optB86b-vdW run on triclinic ordered Mo0.5W0.5C (No. 2) (remark: doubtful: it includes the strain energy of another functional's geometry) finished: ΔEf = 0.27 eV atom⁻¹
DFT-PBEsol run on orthorhombic V3Nb3Pt2 intermetallic (No. 25) finished: ΔEf = -0.38 eV atom⁻¹